With GGA-PBEsol, we obtain for TiO2 [P6_222] an E − E(P3121) of 0.00 meV/atom.
Calculations on gray selenium (Se) with PET-OMat-S (machine-learned potential) (remark: doubtful: it includes the strain energy of another functional's geometry) yield an E − E(P3121) of -1.20 meV/atom.